DFT results

PBE gives tetragonal niobium(V) oxide in No. 139 (P = 1.5 GPa) (remark: doubtful) a hole mass (harmonic mean over directions) of 1.475 m_e.